an antiparallel-stacked HfS2 bilayer (interlayer sliding, AbC AcB → AbC BaC) (at -2% biaxial strain, sites lettered from the bottom, anions in capitals) was studied in optB86b-vdW (remark: not checked against measurements), where its maximum shear stress along the interlayer sliding path equals 251 MPa.

a bilayer of GaSe-type GaInSe2 (Se-In-Ga-Se from the bottom) on SnSe2 sliding from AbC AccA to AbC BaaB stacking (sites lettered from the bottom, anions in capitals, strained to a common lattice) was studied in LDA (remark: not checked against measurements), where its theoretical interfacial shear strength for sliding out of AbC AccA stacking equals 411 MPa.

Within rev-vdW-DF2, an antiparallel bilayer of MoSi2N4 sliding from AbBcBbA BaAcAaB to AbBcBbA CbBaBbC stacking (sites lettered from the bottom, anions in capitals) (remark: not checked against measurements) is found to have a peak interlayer shear stress (out of AbBcBbA BaAcAaB stacking) of 1091 MPa.